[RPBE-D3(0) on r²SCAN+rVV10 geometries] single O2 molecule on free-standing monolayer hexagonal BN with a four-atom nanopore centred on a missing N, rimmed by 6 atoms each with one H (remark: r2SCAN+rVV10 missed its lab check on the few such cases measured): E_ads (physisorption, negative = bound) = -0.119 eV
[BEEF-vdW on rescaled rev-vdW-DF2 geometries] atomic C on the TiN(100) surface, C at 1.4 at./nm², strongest binding site (remark: the same calculation in rev-vdW-DF2 missed its lab check on pure metals; run without spin, though it may be magnetic): formation energy of adsorbed carbon from CH4(g) with 2 H2(g) as byproduct (negative means exothermic) = 3.42 eV
[r²SCAN+rVV10 on rescaled rev-vdW-DF2 geometries] O adatom on the Si-terminated ZrSi2(021) surface, c < a < b, 1.6 O nm⁻², lowest-energy position (remark: the same calculation in rev-vdW-DF2 missed its lab check on pure metals): energy of adsorption per O atom from H2O gas with release of H2 gas (negative for an exothermic process) = -1.51 eV
[HSE06-D3(BJ)//r²SCAN+rVV10] clean AlAs(001) with a c(4×4)β surface reconstruction, reaction As4(g) → As4* (adsorption of a growth species), simulation cell of area 1.28 nm² (remark: not checked against measurements): E_ads (negative = bound) = -0.95 eV
[rev-vdW-DF2] B adatom on the mixed Al/Rh-terminated RhAl(110) surface, B at 1.3 at./nm², strongest binding site (remark: this method missed its lab check on pure metals): binding energy of B to the surface with respect to gaseous BH3 minus 3/2 H2 (negative when exothermic) = -0.40 eV
[rev-vdW-DF2//r²SCAN+rVV10] clean InN(11-20), reaction InCH3(g) → InCH3* (adsorption of a growth species), 1.40 nm² cell (remark: not checked against measurements): E_ads (negative for exothermic adsorption) = -2.07 eV
[RPBE on rescaled rev-vdW-DF2 geometries] atomic C on the Ni-terminated δ-Ni2Si(100) surface, axes b < a < c, 1.9 C atoms/nm², most stable site (remark: the same calculation in rev-vdW-DF2 missed its lab check on pure metals; the clean slab may be magnetic): formation energy of adsorbed carbon from CH4(g) with 2 H2(g) as byproduct (negative means exothermic) = 2.80 eV
[RPBE on rescaled rev-vdW-DF2 geometries] C adatom on the Sc-terminated ScSi(010) surface, c < a < b, 1.7 C nm⁻², lowest-energy position (remark: the same calculation in rev-vdW-DF2 missed its lab check on pure metals): formation energy of adsorbed carbon from CH4(g) with 2 H2(g) as byproduct (negative means exothermic) = 2.79 eV
[rev-vdW-DF2//r²SCAN+rVV10] bare InSb(110) surface, reaction GaCH3(g) → GaCH3* (adsorption of a growth species), surface supercell of 1.80 nm² (remark: not checked against measurements): E_ads (negative for exothermic adsorption) = -1.34 eV
[RPBE on rescaled rev-vdW-DF2 geometries] S adatom on the mixed Co/Si-terminated CoSi2(110) surface, S at 1.2 at./nm², strongest binding site (remark: the same calculation in rev-vdW-DF2 missed its lab check on pure metals): energy of adsorption per S atom from H2S gas with release of H2 gas (negative for an exothermic process) = -0.86 eV
[r²SCAN+rVV10 on rescaled rev-vdW-DF2 geometries] chlorine atom adsorbed on the (100) surface of tungsten, Cl at 1.2 at./nm², strongest binding site (remark: the same calculation in rev-vdW-DF2 missed its lab check on pure metals): adsorption energy of Cl referenced to gaseous HCl minus ½ H2, negative if exothermic = -2.52 eV
[RPBE on rescaled rev-vdW-DF2 geometries] atomic S on the Pd(100) surface, 1.6 S atoms/nm², most stable site (remark: the same calculation in rev-vdW-DF2 missed its lab check on pure metals): energy of adsorption per S atom from H2S gas with release of H2 gas (negative for an exothermic process) = -1.91 eV